r2SCAN+rVV10 gives the (110) surface of Cu2In2TeS3 (C2) a specific surface energy of 0.57 J/m^2.